DFT results

Within r²SCAN + T-matrix and Boltzmann transport, a Bᵢ center in cubic diamond (carbon) (charge state +1, free-carrier scattering neglected) (remark: this method missed its lab check on dopants that give free carriers) is found to have a critical defect concentration for a 10% drop in κ_L at 300 K of 1.3e+18 per cm³ and a critical defect concentration for a 50% drop in κ_L at 300 K of 1.8e+19 per cm³.
Within r²SCAN (VASP), interstitial He at the intrinsic stacking fault on (111) in Si (space group Fd-3m) (charge 0, relative to its lowest site in the bulk) (remark: not checked against measurements) is found to have a relative energy of the site adjacent to 6 silicon atoms at a distance of 1.6 Å from the middle of the fault of -0.343 eV, a relative energy of the site adjacent to 4 silicon atoms at a distance of 4.3 Å from the middle of the fault of 0.008 eV and a relative energy of the site adjacent to 4 silicon atoms at a distance of 10.6 Å from the middle of the fault of 0.000 eV.
Within transition-state theory on rev-vdW-DF2//r²SCAN+rVV10, the reaction [C4H7O]* + Ru(tmm)(CO)3 → [C4H7O]Ru(tmm)(CO)2* + CO (Ru(tmm)(CO)3 = tricarbonyl(trimethylenemethane)ruthenium) at a full inhibitor layer of butanal (bound by butanal → C4H7O* + ½ H2; 3.8 per nm²), less one molecule per cell, on bare Ru(0001) slab (supercell area 1.57 nm², p_gas = 10 Pa) (remark: not checked against measurements; the separated products may be too high; with estimated vibrations) is found to have a −k_B d ln k_des/d(1/T) of the gaseous product at 250 °C of 1.01 eV and a log10[k_des(product) (s⁻¹)] at 250 °C of 4.9.
Within HSE06 hybrid DFT, a Be_Ga center in ordered Ga₀.₁₂₅Al₀.₈₇₅N (space group Cm) (alloy with an ordered atomic arrangement) is found to have a shortest Be–N separation, defect charge 0 of 1.72 Å, a Be displacement from the ideal lattice site, charge state 0 of 0.40 Å, a shortest Be–N separation, defect charge -1 of 1.83 Å and a Be displacement from the ideal lattice site, charge state -1 of 0.02 Å.
wurtzite AlN alloyed with La at 8.33% of the cation sites ((0001) film, ε_xx = ε_yy = -2%, single SQS cell (Al₄₄La₄N₄₈)) was studied in DFT-LDA (remark: the same calculation in r2SCAN+rVV10 missed its lab check), where its k_t² equals 4.4 %.
the Σ99 (7 7 10)[1-10] symmetric tilt grain boundary in bcc Mo was studied in PBEsol + Landauer transport (remark: the same calculation in r2SCAN missed its lab check), where its RA product equals 0.724 fΩ m², its mean electron reflectivity equals 47.4 % and its area-normalized Landauer conductance equals 0.6553 ×10¹⁵ S/m².
Within DD-PBE0 on HSE06 geometries, a Va_N center in beta-trisilicon tetranitride (charge -2, spin 1/2, on the N site with 3 Si at a mean 1.74 Å, about Cs symmetry, nucleus: Si with 3 N at 1.79 to 1.82 Å and 1 Si at 2.47 Å, 2.47 Å from the atom with the most spin, mean of 2 alike) is found to have a net spin within the atom's Voronoi cell of 0.187 electrons.
Within r²SCAN + Boltzmann transport, bcc W(100) surface with one H adatom per surface cell (surface area per cell: 161 Å²) (remark: this method missed its lab check; the bare face reconstructs in this cell) is found to have a diffuse scattering fraction 1 - p (0 for specular scattering) of 0.506, a slope of film resistivity versus inverse thickness per surface, thick-film limit of 9.83 μΩ cm nm, a defect cross-section for diffuse scattering of 12.7 Å² and an increase in ρt over the clean surface, normalized to 1 defect per nm² of 2.47 μΩ cm nm.
Within r²SCAN+rVV10, atomic O adsorbed on α-quartz SiO2(10-10) with 7.6 vicinal silanols per nm² (coverage of 0.76 nm⁻²) (remark: at best metastable, as a reacted form is lower in r2SCAN+rVV10; a bond of the surface opens) is found to have a total Bader charge summed over the adsorbate atoms, net of nuclear charge of -0.86 e, a ΔE_vac on adsorption of -0.04 eV and an adsorbate magnetic moment, Hirshfeld spin analysis, magnitude of 0.00 Bohr magnetons.
A Si atom (in Cl5Si2; bonded to 2 Cl and Si, and to N of the surface) of reacted Si2Cl6 (split into Cl5H2NSi2 (with NH2 from the slab, with no bond to the surface) and Cl (on Al)) on AlN(0001) with 75% NH₂ and 25% NH₃ on the top-layer Al sites (surface coverage 1.00 nm⁻²) was studied in HSE06 ΔSCF on r²SCAN+rVV10 geometries (remark: its lab check passed, but had no case like this; the slab has an unscreened polarization field; the slab's own field lowers the top's lines by roughly 0.55 eV against the substrate's; other products may be lower), where its Si 2p3/2 core-level binding energy (CLBE, from the surface's pre-adsorption vacuum level, aligned to one measured peak) equals 106.87 eV.
Within HISS, a-InGaZnO (In:Ga:Zn = 10:1:1) with one O atom replaced by N (on a threefold-coordinated O site with In neighbors at 2.01, 2.12 and 2.14 Å in the pristine host) (remark: a learned potential made the glass; not checked against measurements, and a related check on crystals missed; a single hole may be bound too weakly; one site in one model) is found to have an E_CBM - E(+/0) of 1.13 eV, an E_CBM - E(0/−) of 0.56 eV, an E(+/0) - E_VBM of 1.85 eV and an E(0/−) - E_VBM of 2.42 eV.
solid Ga2(NHtBu)2Cl4 (P21/c molecular crystal with 2 formula units in the primitive unit cell) was studied in rev-vdW-DF2, where its D_calc equals 1.768 g/cc, its unique-axis lattice constant equals 11.758 Å and its Γ-point frequency of the lowest optical branch equals 38 1/cm.